According to HSE06, Cd2Ge2AsP3 (C2) has a calculated electronic band gap of 1.35 eV. According to HSE06, AsGa3N4 (R3m) (using the InGa3N4 cell parameters) has a calculated electronic band gap of 0.37 eV.